DFT results

Formula	Symmetry	Theory	Magnetic moment [μB/atom]
PdTeO4	Cmmm	r²SCAN	0.00